First-principles data

r2SCAN on r2SCAN+rVV10 geometries gives a surface Co atom (bonded to 7 Si, and to Cl of the adsorbate; 0.5 Å below the adsorbate-free surface's top heavy atom) beside adsorbed atomic Cl on clean CoSi₂(111) with the surface stacking sequence Si/Co/Si (adsorbate coverage of 0.91 per nm²) a net Bader charge of the cobalt atom in the ground state of -0.75 e and a QTAIM charge of Co in the presence of the core hole, including the hole's charge of -0.51 e.

r2SCAN on r2SCAN+rVV10 geometries gives a surface Co atom (bonded to 9 Co, and to Si of the adsorbate; level with the adsorbate-free surface's top heavy atom; one of 3 alike) beside reacted SiH2I2 (split into SiH (on Co), H (on Co) and 2 × I (on Co)) on Co(0001) (clean surface) (adsorbate coverage of 1.19 per nm²) (remark: other products may be lower) a net Bader charge of the cobalt atom in the ground state of -0.13 e, a QTAIM charge of Co in the presence of the core hole, including the hole's charge of -0.20 e, a m_spin at the Co site (ground state) of 1.65 μ_B and a local spin moment of Co in the presence of the core hole of 0.34 μ_B.

r2SCAN predicts that Co_i in amorphous CaMgSi₂O₆ (total cell charge +3, mean over cells of the lowest-energy site) (remark: a learned potential made the glass) has a Q_B(Co) of 1.69 e and a spin moment of the whole cell (N↑ − N↓) of 4 μ_B.

r2SCAN predicts that Co_i in amorphous InGaZnO₄ (total cell charge +2, mean over cells of the lowest-energy site) (remark: a learned potential made the glass) has a Q_B(Co) of 1.35 e and a spin moment of the whole cell (N↑ − N↓) of 3 μ_B.